Calculated properties

HfZrSn2Se8, sheet / DFT-PBE (remark: doubtful: it includes the strain energy of another functional's geometry) / ΔE_mix vs. isostructural 2D HfSnSe₄ and 2D ZrSnSe₄: 0.054 meV atom⁻¹
ordered Hf₀.₇₅Zr₀.₂₅SnSe₄, two-dimensional (2D) nanosheet / DFT-PBE (remark: doubtful: it includes the strain energy of another functional's geometry) / ΔE_mix vs. isostructural 2D HfSnSe₄ and 2D ZrSnSe₄: -0.004 meV atom⁻¹